{"formula": "KBC", "sg": "P-6m2", "xc": "HSE06", "remark": "doubtful: it includes the strain energy of another functional's geometry", "ΔE_f [eV per atom]": 0.25}
{"formula": "Zr2CS", "sg": "R3m", "xc": "HSE06", "remark": "doubtful: it includes the strain energy of another functional's geometry", "ΔE_f [eV per atom]": -1.54}
{"formula": "ZrRuRhGa intermetallic", "sg": "F-43m", "xc": "SCAN", "remark": "doubtful: it includes the strain energy of another functional's geometry", "ΔE_f [eV per atom]": -0.85}
{"formula": "CsKO2 (cesium potassium oxide)", "sg": "C2/c", "xc": "SCAN", "ΔE_f [eV per atom]": -1.20}
{"formula": "CaGe2Br6", "sg": "R-3m", "xc": "SOGGA", "remark": "doubtful: it includes the strain energy of another functional's geometry", "ΔE_f [eV per atom]": -1.17}
{"formula": "MgHfIrTl intermetallic", "sg": "F-43m", "xc": "r2SCAN", "ΔE_f [eV per atom]": -0.25}
{"formula": "HfCs2Cl4Br2", "sg": "I4/mmm", "xc": "r2SCAN", "ΔE_f [eV per atom]": -2.25}
{"formula": "K2ZrRuO6 (potassium zirconium ruthenium oxide)", "sg": "Amm2", "xc": "MACE-MPA-0 (machine-learned potential)", "ΔE_f [eV per atom]": -1.98}
{"formula": "Ti3Pt intermetallic", "sg": "P63/mmc", "xc": "PET-OMat-S (machine-learned potential)", "ΔE_f [eV per atom]": -0.48}
{"formula": "TlInPBi", "sg": "Cc", "xc": "r2SCAN", "ΔE_f [eV per atom]": 0.00}
{"formula": "Pt9MgAl2 intermetallic", "sg": "P-3m1", "xc": "r2SCAN", "ΔE_f [eV per atom]": -0.69}
{"formula": "CaSn2As (calcium tin arsenide)", "sg": "P4/mmm", "xc": "PBEsol+D3(BJ)", "remark": "doubtful: it includes the strain energy of another functional's geometry", "ΔE_f [eV per atom]": -0.51}
{"formula": "AlBiO4", "sg": "Cmmm", "xc": "SevenNet-l3i5 (machine-learned potential)", "ΔE_f [eV per atom]": -1.65}
{"formula": "BiKSeTe", "sg": "R3m", "xc": "LDA", "ΔE_f [eV per atom]": -0.70}
{"formula": "V4N2PAs", "sg": "P-6m2", "xc": "PBEsol", "ΔE_f [eV per atom]": -0.97}
{"formula": "CaLaAuZn intermetallic", "sg": "F-43m", "xc": "SCAN", "ΔE_f [eV per atom]": -0.69}